formula & system & functional & remark & result \\
\hline
W_6 on NH-terminated TiN(111), NH filling every site of the next N layer & unreacted with the surface & PBEsol & the same calculation in r2SCAN+rVV10 missed its lab check; a larger cell may hold a lower, longer shape; rests on an intact structure that is metastable against reacting with the surface; an idealized termination & energy of the heaped or upright form less the flat-lying form -5.27 eV \\
[CoCl(H$_{2}$O)$_{5}$]+ (solvent: water) & octahedral, quartet & B3LYP-D4/C-PCM with no outer waters & - & O-H bond length of the most positive H 0.971 Å; zero-point energy 323.8 kJ/mol; coordination number of Co 6 \\
gaseous Al(iBu)Cl2 & name: dichloro(isobutyl)aluminium & CCSD(T)//ωB97X-D3(BJ) & not checked against measurements & adiabatic electron affinity 0.87 eV; anion vertical detachment energy 1.94 eV \\
clean Mo(110) & bis(ethylcyclopentadienyl)ruthenium adsorbed on a full inhibitor layer of butanal (bound by butanal → C4H7O* + ½ H2; 5.9 per nm²), less one molecule per cell,, 1.54 nm² cell & transition-state theory on r2SCAN+rVV10 & not checked against measurements; with estimated vibrations & Arrhenius activation energy of molecular desorption (250 °C) 0.59 eV; log10 of the prefactor of molecular desorption in s⁻¹ (250 °C) 18.2; log10 of the rate constant of molecular desorption in s⁻¹ (150 °C) 11.2; log10 of the rate constant of molecular desorption in s⁻¹ (250 °C) 12.6 \\
rearranged form of amorphous Al2O3 with OH, after replacing 5.4 OH per nm² by Cl & reaction OH(surface) + 1/2 Cl2(g) → Cl(surface) + 1/2 O2(g) + 1/2 H2(g), 1.11 nm² cell & r2SCAN+rVV10 & not checked against measurements; a rebuilt layer, which a real surface needn't reach; one patch of a glass that a learned potential made & mean reaction energy (from zero up to this coverage) 1.57 eV \\
O vacancy near the interface of HfO$_{2}$/SiO$_{2}$ on the Si(001) substrate & 1.1 Å into the amorphous HfO2 from interface 2, the first interface of SiO2 with HfO2, total charge 0, reaction: the O vacancy + H2 → 2 H on its cations & r2SCAN+rVV10 & one path at one site in one model; the H2 is bound to the site; not checked against measurements & energy of the final state relative to the neutral site alone and H2 in the gas -1.86 eV \\
an O vacancy in amorphous In-Zn oxide (In:Zn = 1:5) & Fermi level at the conduction band minimum, against ½O2 & r2SCAN & a learned potential made the glass; not checked against measurements & standard deviation over samples of the lowest formation energy plus long-range migration barrier (charge +2) 0.20 eV \\
monoclinic (P21/c) HfO2 with Fe on 18.8% of the cation sites and compensating vacancies on 4.69% of the O sites & stress-free, one quasi-random Hf26Fe6O61 cell & HSE06 & an electronic state is unsure & mean static permittivity (at fixed strain) 17.3; lowest principal static permittivity (at fixed strain) 15.3; middle principal static permittivity (at fixed strain) 18.1; highest principal static permittivity (at fixed strain) 18.4 \\
a-InGaZnO$_{4}$ obtained at a quenching rate of 270 K ps⁻¹ & In atom (neighbours O at 2.12, 2.14, 2.16, 2.19, 2.27 and 2.34 Å; nearest metal Zn at 2.89 Å; 4.63 Å from the defect) at an O vacancy holding one H (charge 0; as H on metal; the missing O was bonded to 1 In, 1 Ga and 1 Zn; nearest metals Zn at 1.7 Å, In at 2.1 Å, Ga at 2.5 Å, Zn at 3.2 Å and Zn at 3.5 Å) & HSE06 on r2SCAN geometries & a learned potential made the glass; this form is never the stable one in HSE06 & net s spin on the atom (in its PAW sphere) 0.002 electrons; net p spin on the atom (in its PAW sphere) 0.000 electrons; net d spin on the atom (in its PAW sphere) 0.000 electrons \\
SiF$_{4}$_ads → SiF$_{3}$_ads + F_ads on silicon-terminated TiSi$_{2}$(111) with the C54 structure & - & optB88-vdW//rev-vdW-DF2 & the same calculation in rev-vdW-DF2 missed its lab check; DFT didn't follow the whole path & activation barrier from the adsorbed reactant 0.79 eV; energy of the transition state relative to the gas-phase reactant 0.52 eV \\
hydroxylated m-HfO$_{2}$($\bar{1}$11) (2.3 terminal and 2.3 bridging OH nm⁻²) after exchange of 3.1 OH nm⁻² for Br & 1.31 nm² cell & HSE06//r2SCAN+rVV10 & - & shift of the vacuum level from the unmodified surface (against the potential deep in the slab) 0.73 eV \\
silanol-terminated SiO$_{2}$ (α-cristobalite, (101) face) with 4.9 single ≡Si–OH sites per nm² & C atom (in C6H18HfN3; bonded to 3 H and C; one of 2 alike) of the adsorbed product of the step O-Hf(NEtMe)3* + NH3 → O-Hf(NH2)(NEtMe)2* + HNEtMe (earlier: Hf(NEtMe)4 binds at O-H and loses NEtMe as HNEtMe), coverage 0.61 per nm² & r2SCAN ΔSCF on r2SCAN+rVV10 geometries & its lab check passed, but had no case like this; the product may have lower forms & core-level C 1s binding energy (from the vacuum level of the adsorbate-free surface, calibrated to one measured line) 289.76 eV \\